Crystal & Space group & expt. & Method & Result \\
\hline
Mg2MoO5 & P21/m & - & r2SCAN & theoretical density 3.91 g/cm³; energy relative to competing phases 93 meV atom⁻¹; atomization energy per atom 5.43 eV/atom \\
MnSb2Se5 & P21/m & - & r2SCAN+rVV10 & theoretical density 5.47 g/cm³; energy relative to competing phases 112 meV atom⁻¹; atomization energy per atom 3.15 eV/atom; DOS at the Fermi level 0.11 per eV per atom \\
ZnAl2GeSe6 & C2 & - & r2SCAN+rVV10 & theoretical density 4.53 g/cm³; atomization energy per atom 3.71 eV/atom \\
Au2RuO5 & P21/c & - & r2SCAN+rVV10 & theoretical density 9.95 g/cm³; energy relative to competing phases 54 meV atom⁻¹; atomization energy per atom 4.09 eV/atom; DOS at the Fermi level 0.12 per eV per atom \\
Mn6AlSb & P4/mmm & - & r2SCAN & theoretical density 6.47 g/cm³; energy relative to competing phases 33 meV atom⁻¹; atomization energy per atom 3.31 eV/atom; DOS at the Fermi level 0.40 per eV per atom \\
TeO2F2 & P21/c & - & r2SCAN+rVV10 & theoretical density 5.32 g/cm³; energy relative to competing phases -2 meV atom⁻¹; atomization energy per atom 3.58 eV/atom \\
In3P2 & P-4m2 & - & r2SCAN+rVV10 & theoretical density 5.24 g/cm³; energy relative to competing phases 60 meV atom⁻¹; atomization energy per atom 3.23 eV/atom; DOS at the Fermi level 0.15 per eV per atom \\
Sr2WO5 & P21/c & - & r2SCAN & theoretical density 6.61 g/cm³; atomization energy per atom 6.18 eV/atom \\
BeAl2Ge2As4 & I41/amd & - & r2SCAN+rVV10 & theoretical density 4.33 g/cm³; energy relative to competing phases 106 meV atom⁻¹; atomization energy per atom 3.80 eV/atom \\
S & R-3m & S (Fddd): density 2.04 g/cm³ & rev-vdW-DF2 & theoretical density 2.23 g/cm³; energy relative to competing phases 48 meV atom⁻¹ \\
Bi2ZnZrO6 & P21/c & - & r2SCAN+rVV10 & theoretical density 8.59 g/cm³; energy relative to competing phases 74 meV atom⁻¹; atomization energy per atom 5.06 eV/atom \\
Ta5N3 & Cmc21 & - & r2SCAN & theoretical density 15.36 g/cm³; energy relative to competing phases 39 meV atom⁻¹; atomization energy per atom 7.85 eV/atom; DOS at the Fermi level 0.32 per eV per atom \\
Mg2Nb3W5 & P4/nmm & - & r2SCAN & theoretical density 11.66 g/cm³; energy relative to competing phases 22 meV atom⁻¹; atomization energy per atom 6.28 eV/atom; DOS at the Fermi level 0.48 per eV per atom \\
SrCu2F6 & Pnma & - & r2SCAN & theoretical density 4.61 g/cm³; energy relative to competing phases 28 meV atom⁻¹; atomization energy per atom 4.27 eV/atom \\
Mg3AsP & P3m1 & - & r2SCAN+rVV10 & theoretical density 2.95 g/cm³; atomization energy per atom 3.18 eV/atom \\
PtGeF6 & Fm-3m & - & r2SCAN & theoretical density 4.94 g/cm³; energy relative to competing phases 112 meV atom⁻¹; atomization energy per atom 3.77 eV/atom \\